{"formula": "SrAl4S7", "sg": "C2/c", "xc": "r²SCAN", "minimum first-shell distance around Sr [angstrom]": 2.943, "d_max from Sr to its first coordination shell [angstrom]": 3.384}
{"formula": "Tl3Sr2BaS3Cl3", "sg": "Cm, #8", "xc": "r²SCAN", "minimum first-shell distance around Sr [angstrom]": 2.945, "d_max from Sr to its first coordination shell [angstrom]": 2.967}
{"formula": "SrMoF6", "sg": "I4/m", "case": "-2% uniaxial strain along [110]", "xc": "r²SCAN", "remark": "doubtful: two programs disagree under PBEsol", "minimum first-shell distance around Sr [angstrom]": 2.377, "mean strain normal to the load axis [%]": -0.606}